First-principles data

trigonal Co7Cu4Ni (No. 156); HSE (remark: doubtful: the cell isn't fully relaxed); electronic DOS in a window of about ±0.4 eV centered on the Fermi energy 0.340 states/eV per atom; degree of spin polarisation around E_F -32.68 %; maximum local spin moment 2.157 Bohr magnetons
tetragonal Al3MoSc4 (No. 139), neutral vacant aluminum site (8-fold site), 32 atoms/cell; DFT-LDA; electronic DOS in a window of about ±0.4 eV centered on the Fermi energy 0.735 states/eV per atom
Au2GeSb (R-3m); HSE; electronic DOS in a window of about ±0.4 eV centered on the Fermi energy 0.389 states/eV per atom
PdSe2 (Pa-3); r²SCAN+rVV10; electronic DOS in a window of about ±0.4 eV centered on the Fermi energy 0.551 states/eV per atom